## [Sn(NO3)(H2O)3]+ in water, roughly square pyramidal, singlet, ligand bound by 2 O; ligand, in any protonation state: nitrate
ωB97M-V/SMD//B3LYP-D4 with no outer waters results
HOMO energy: -10.446 eV
LUMO energy (may be a diffuse state): 0.267 eV
continuum solvation energy: -371.3 kJ/mol
dipole moment (about the center of mass): 14.08 D

## [VOCl(H2O)4]+ in water, distorted octahedral, doublet
ωB97M-V/SMD//B3LYP-D4 with no outer waters results
HOMO energy: -10.048 eV
LUMO energy (may be a diffuse state): 0.021 eV
continuum solvation energy: -399.3 kJ/mol
dipole moment (about the center of mass): 15.08 D

## aqueous [Pb(C6H4O2)(H2O)2], distorted seesaw, singlet, ligand bound by 2 phenolic O; ligand, in any protonation state: catecholate
ωB97M-V/SMD//B3LYP-D4 with no outer waters results
HOMO energy: -7.293 eV
LUMO energy (may be a diffuse state): 0.777 eV
continuum solvation energy: -140.0 kJ/mol
dipole moment: 9.63 D

## [Ru(C5H8NO4)(OH)(H2O)3]+ in water, octahedral, doublet, ligand bound by 1 amine N and 1 carboxyl O, protonated at carboxyl O; ligand, in any protonation state: L-glutamate
ωB97M-V/SMD//B3LYP-D4 with no outer waters results
HOMO energy: -9.084 eV
LUMO energy (may be a diffuse state): -0.411 eV
continuum solvation energy: -389.7 kJ/mol
dipole moment (about the center of mass): 15.81 D

## [Fe(NO3)(OH)(H2O)4]+ in water, octahedral, sextet, ligand bound by 1 O; ligand, in any protonation state: nitrate
ωB97M-V/SMD//B3LYP-D4 with no outer waters results
remark: a structure keeps a stray imaginary mode
HOMO energy: -10.800 eV
LUMO energy (may be a diffuse state): -1.453 eV
continuum solvation energy: -429.7 kJ/mol
dipole moment (about the center of mass): 21.34 D

## Ru(C2F3O2)(H2O)5²⁺ (aq), octahedral, doublet, ligand bound by 1 carboxyl O; ligand, in any protonation state: trifluoroacetate
ωB97M-V/SMD//B3LYP-D4 with no outer waters results
HOMO energy: -10.436 eV
LUMO energy (may be a diffuse state): -1.698 eV
continuum solvation energy: -1023.6 kJ/mol
dipole moment (about the center of mass): 26.11 D

## C2H6NO2⁺ cation in water, singlet, protonated at O on N, amide N and carbonyl O; ligand, in any protonation state: acetohydroxamate
ωB97M-V/SMD//B3LYP-D4 with no outer waters results
HOMO energy: -11.565 eV
LUMO energy (may be a diffuse state): 0.845 eV
continuum solvation energy: -286.2 kJ/mol
dipole moment (about the center of mass): 3.26 D

## uncharged aqueous species [Ta(C5HF6O2)(OH)4], distorted octahedral, singlet, ligand bound by 2 carbonyl O; ligand, in any protonation state: hexafluoroacetylacetonate
ωB97M-V/SMD//B3LYP-D4 with no outer waters results
HOMO energy: -9.797 eV
LUMO energy (may be a diffuse state): -0.672 eV
continuum solvation energy: -72.1 kJ/mol
dipole moment: 4.23 D